Simulation summary

DFT-r2SCAN predicts that the P-4m2 phase of Si3Ge with thallium substituted for 6.25% of its germanium atoms (7.5×10²⁰ dopants per cm³) (periodically doped ordered alloy, neutral impurities, r2SCAN cell parameters from before doping) (remark: not checked against measurements) has a change in the hole Fermi energy due to spin-orbit coupling (measured down from the valence band edge, rigid-band undoped host, same hole count) of 0.036 eV.
DFT-r2SCAN predicts that Si-doped GaSb (F-43m, 2.7×10²⁰ cm⁻³, 1.56% of Ga sites substituted) (periodic neutral dopants, pristine r2SCAN+rVV10 cell) (remark: not checked against measurements) has a change in the Fermi level's height above the CBM on including SOC (rigid bands of the undoped host filled with as many electrons) of -0.004 eV.
DFT-r2SCAN predicts that GaAlAs2 (P-4m2) with Be on 3.12% of the Ga sites (3.4×10²⁰ cm⁻³) (ordered alloy, periodic array of neutral dopants, at the undoped r2SCAN lattice) (remark: not checked against measurements) has a change in the hole Fermi energy due to spin-orbit coupling (measured down from the valence band edge, rigid-band undoped host, same hole count) of 0.074 eV.
DFT-r2SCAN predicts that Ge (Fd-3m) with Be on 0.781% of the Ge sites (3.4×10²⁰ cm⁻³) (periodic array of neutral dopants, at the undoped r2SCAN lattice, conduction band edge taken at L) (remark: not checked against measurements) has a change in the hole Fermi energy due to spin-orbit coupling (measured down from the valence band edge, rigid-band undoped host, same hole count) of 0.091 eV.
r²SCAN on r²SCAN+rVV10 geometries predicts that Zn-doped γ-InSe (space group R3m), 3.12% Zn on the In sublattice, 5.3×10²⁰ cm⁻³ (bulk layered crystal, periodic array of neutral dopants, site beside 3 Se and 1 In (in its layer's lower half, along z), at the undoped r2SCAN+rVV10 lattice, site symmetry 3m) (remark: not checked against measurements; another form is close in energy, and other methods may prefer it) has a change in the hole Fermi energy due to spin-orbit coupling (measured down from the valence band edge, rigid-band undoped host, same hole count) of 0.013 eV.
r²SCAN on r²SCAN+rVV10 geometries predicts that 2H-MoTe2 (P63/mmc) with a substitutional As_Te density of 2.6×10²⁰ cm⁻³ (1% of the Te sublattice) (undoped r2SCAN+rVV10 cell shape and volume, layered bulk with periodically placed neutral dopants) (remark: not checked against measurements) has a change in the hole Fermi energy due to spin-orbit coupling (measured down from the valence band edge, rigid-band undoped host, same hole count) of -0.013 eV.
DFT-r2SCAN predicts that InN:Sn (P6₃mc) with [Sn] = 4.5×10²⁰ cm⁻³ (1.39% of In sites) (periodically doped with neutral impurities, r2SCAN cell parameters from before doping) (remark: not checked against measurements) has a change in the Fermi level's height above the CBM on including SOC (rigid bands of the undoped host filled with as many electrons) of -0.003 eV.
DFT-r2SCAN gives InN (P63mc) with Si on 1.39% of the In sites (4.5×10²⁰ cm⁻³) (periodic array of neutral dopants, at the undoped r2SCAN lattice) (remark: not checked against measurements) a change in the Fermi level's height above the CBM on including SOC (rigid bands of the undoped host filled with as many electrons) of -0.003 eV.
DFT-r2SCAN predicts that In2O3 (Ia-3) with I on 2.08% of the O sites (9.5×10²⁰ cm⁻³) (periodic array of neutral dopants, at the undoped r2SCAN lattice) (remark: not checked against measurements) has a change in the Fermi level's height above the CBM on including SOC (rigid bands of the undoped host filled with as many electrons) of -0.001 eV.
DFT-r2SCAN gives AlP (F-43m) with C on 3.12% of the P sites (7.6×10²⁰ cm⁻³) (periodic array of neutral dopants, at the undoped r2SCAN lattice) (remark: not checked against measurements) a change in the hole Fermi energy due to spin-orbit coupling (measured down from the valence band edge, rigid-band undoped host, same hole count) of 0.019 eV.